HfNb2Mo8 (space group C2/m, No. 12), (001)-oriented surface, slab thickness = 20.6 Å by r2SCAN → mean density of states in a window of roughly ±0.2 eV centred on EF 0.674 states/eV per atom
LiFeSiO4 (space group Pc, No. 7), Na(Li), substituted fraction x = 1/4 by r2SCAN → total magnetic moment per cell 20 Bohr magnetons, largest local spin magnetic moment μ_spin 3.889 Bohr magnetons
Sc6O5 (space group C2/m, No. 12), (010)-oriented surface, slab thickness = 4.7 Å by PBEsol → specific surface energy 1.80 J/m2
InHBr (space group C2/m) by PBEsol → unit-cell edge length a 17.65 Å, cell parameter along the b axis 4.372 Å, c-axis length 4.634 Å
TaRhCuGa (space group F-43m), (110) surface, 6.5 Å film by r2SCAN → specific surface energy 1.95 J/m2
Ca2ScCu9 (space group C2/m), (100) surface, 4.1 Å film by r2SCAN → specific surface energy 1.12 J/m2
Sc4RhPd3 (space group P4/mmm) by r2SCAN → V/N 17.5 Å^3/atom
Cs2VOF5 (space group I4mm, No. 107), (100)-oriented surface, slab thickness = 6.2 Å by r2SCAN → electron affinity (EA) 4.54 eV
ZnSnPSb (space group Cc, No. 9), (010)-oriented surface, slab thickness = 8.4 Å by vdW-DF-C09 (remark: doubtful: it includes the strain energy of another functional's geometry) → specific surface energy 0.74 J/m2
full-Heusler Co2MnGa by PBEsol → mean density of states in a window of roughly ±0.4 eV centred on EF 0.705 states/eV per atom, spin polarisation of the electronic states near the Fermi level 59.90 %, largest local spin magnetic moment μ_spin 2.642 Bohr magnetons; vs measured: ordered moment = 3 μB (L21, for Mn)
Y2GeCl2 (space group R-3m, No. 166), ultrathin sheet, 1L by HSE06+D3 → electron affinity (EA) 3.89 eV
ZnSiO3 ilmenite by PBEsol → unit-cell edge length a 4.760 Å, c-axis length 13.77 Å, volumetric mass density 5.216 g/cm³, mean NN distance 1.817 Å, average distance d_avg from Si to the 6 nearest atoms 1.797 Å; vs measured: a = 4.746, c = 13.757 Å (ilmenite), density = 5.253 g/cm³ (ilmenite, X-ray density, powder X-ray diffraction)
WRuCoSi3 (space group Pmm2, No. 25) by r2SCAN → calculated energy band gap 0.00 eV
Tl2GeSe3 (space group P-1, No. 2), substitutional vanadium impurity at the germanium site, substituted fraction x = 1/6 by r2SCAN → unit-cell edge length a 6.995 Å, cell parameter along the b axis 7.115 Å, c-axis length 8.794 Å, ⟨d⟩ from the doped site to its 4 NNs 2.339 Å, ΔV/V (per-atom volumes) 0.160 %
tetragonal KBH4, (001)-oriented surface, slab thickness = 9.8 Å by MS2 (remark: doubtful: it includes the strain energy of another functional's geometry) → specific surface energy 0.13 J/m2
HfTa2C2 (space group Immm, No. 71), neutral C(i), 35-atom supercell by HSE06 → mean density of states in a window of roughly ±0.4 eV centred on EF 0.259 states/eV per atom